Calculated properties

Q: What does PET-MAD, by heating in classical dynamics give for Al2Ba3Ga2O9 [C2] (temperature: 1200)?
A: The temperature of the first symmetry change of the time-averaged structure in molecular dynamics with a universal interatomic potential is 262 K.

Task: estimate the PET-OMat, by heating in classical dynamics result for SiU2 [C2/m] (temperature: 1200).
Answer: temperature of the first symmetry change of the time-averaged structure in molecular dynamics with a universal interatomic potential 938 K

Task: estimate the PET-MAD, by heating in classical dynamics result for AlF6LiRb2 [Fm-3m] (temperature: 1200).
Answer: temperature of the first symmetry change of the time-averaged structure in molecular dynamics with a universal interatomic potential 112 K

Task: estimate the PET-MAD, by heating in classical dynamics result for Cd2Cs5Tl10 [C2/m] (temperature: 1200).
Answer: temperature of the first symmetry change of the time-averaged structure in molecular dynamics with a universal interatomic potential 150 K

Task: estimate the PET-MAD, by heating in classical dynamics result for GaLiO6Si2 [C2] (temperature: 800).
Answer: temperature of the first symmetry change of the time-averaged structure in molecular dynamics with a universal interatomic potential 75 K